Calculated properties

MnCr2Se4(20-1) surface (C2/m) by r2SCAN+rVV10 => semilocal electron affinity 4.60 eV, semilocal ionisation energy 5.21 eV
U2Al (P6/mmm) by r2SCAN meta-GGA => bulk modulus 73 GPa
Fe5Ga3 (Cmmm) by r2SCAN meta-GGA => elongation of the equilibrium shape 1.061, flatness of the equilibrium shape 1.02, share of the equilibrium shape on its main form of face 61 %, mean surface energy of the equilibrium shape 1.59 J/m², formation energy of a 5 nm particle 0.070 eV per atom, sphericity of the equilibrium shape 0.93
NaAg5(21-30) surface (P6/mmm) by r2SCAN meta-GGA => surface energy 0.79 J/m2
TlIn2GaSe4 (I222) by HSE06 hybrid DFT => theoretical band gap 0.70 eV
PrInO3 perovskite by HSE06 hybrid DFT (remark: without spin-orbit coupling) => complexity factor of the electrons in HSE06 1, electron mass in HSE06, in the lightest direction 0.36 mₑ, electron mass in HSE06, in the heaviest direction 0.43 mₑ, least vertical distance from the electrons' band to the next, near its edge, in HSE06 2.22 eV, assured complexity factor of the electrons in HSE06 1, assured density-of-states mass of the electrons in HSE06 0.39 mₑ
Ta3W (Immm), dilute solid solution of hafnium by r2SCAN meta-GGA => heat of solution of Hf 0.39 eV, heat of solution of Hf at saturation 0.41 eV, change of volume by one atom of Hf 3.1 Å³, binding energy of Hf with a vacancy 0.24 eV
Ag2PbGeSe4 (I222) by r2SCAN+rVV10 => magnetic moment 0.00 μB/atom
LaAgAl2 (R-3m) by r2SCAN meta-GGA => shear modulus 36 GPa, Young's modulus 93 GPa
Ti5Nb3 (Pmm2), (001) surface by the study of adsorption in HSE06+D4 (starting from r2SCAN's structures) => adsorption energy of H by HSE06+D4 -0.97 eV
MgZn3O4 (Cm) by G₀W₀@r2SCAN (with r2SCAN's spin-orbit coupling added) => theoretical least direct gap by G0W0 with spin-orbit coupling 3.63 eV, theoretical excess of the least direct gap over the band gap by G0W0 with spin-orbit coupling 0.00 eV
AgMg2GaTe4 (I-42m), Ca on Ga's site by the study of a defect (r2SCAN+rVV10, against HSE06's band edges) => defect's formation energy in mid-gap, under the growth that favours it 1.29 eV
Mg2IrSn(0001) surface (P63/mmc) by r2SCAN meta-GGA (remark: on (0001), next to Ir and Mg) => barrier to splitting adsorbed H2 in r2SCAN 0.63 eV, barrier to splitting gaseous H2 in r2SCAN 0.576 eV, energy of H2's fragments side by side in r2SCAN -0.17 eV, transition-state energy for splitting H2 in r2SCAN 0.58 eV
Th6MnTl2 (P-62m) by revTPSS => magnetic moment 0.00 μB/atom
NbMo2B4 (Immm) by r2SCAN meta-GGA => density 7.92 g/cm³, energy above competing phases 9 meV/atom, cohesive energy 6.68 eV/atom, states at Fermi level 0.34 per eV per atom
Ti4NbC4(310) surface (I4/m) by r2SCAN meta-GGA => work function 4.03 eV
Hf4InC3 (P63/mmc) by r2SCAN meta-GGA => theoretical band gap 0.00 eV
Ag4TeO5 (C2/c) by an optimally tuned hybrid with spin-orbit coupling => theoretical band gap 1.91 eV
pyrophanite (MnTiO3) (R-3) by r2SCAN+U+rVV10 => formation energy -2.85 eV/atom [experiment: formation enthalpy = -1355.6 kJ/mol (298 K)]
InMo6Se4S4(001) surface (P1), slab: large by RPBE (remark: relaxed again to a volume 8% larger than its try's) => adsorption energy of Cl by RPBE -0.70 eV
Sc2In (P63/mmc) by r2SCAN meta-GGA => shear modulus 43 GPa, Young's modulus 107 GPa
ScSbS3 (R-3m) by HSE06 hybrid DFT => theoretical least direct gap 1.68 eV
VW4Mo4(131) surface (Fmmm) by r2SCAN meta-GGA => surface energy 3.55 J/m2
Tb3GeSe2 (Immm) by r2SCAN meta-GGA => formation energy -1.84 eV/atom